{"formula": "gas-phase reaction AsH2(OiPr) → AsH2 + OiPr", "xc": "PBE0-D3(BJ)", "remark": "not checked against measurements", "bond strength as the dissociation enthalpy at T = 298 K [kJ/mol]": 267.1, "entropy of reaction, ΔS_rxn (T = 298 K, P = 1 bar) [J/(mol K)]": 166}
{"formula": "OH-terminated amorphous SiO2 (4.1 OH nm⁻²)", "case": "reaction PhPO3H2 → C6H6O3P* + H* (by O-H scission, opening one of the surface's Si-O bonds; PhPO3H2 = phenylphosphonic acid), 1.45 nm² cell", "xc": "HSE06-D3(BJ)//r²SCAN+rVV10", "remark": "not checked against measurements; one patch of a glass that a learned potential made; the slab has a lower form", "ΔE, separated reactants → adsorbed products, annealed surface [eV]": -1.34}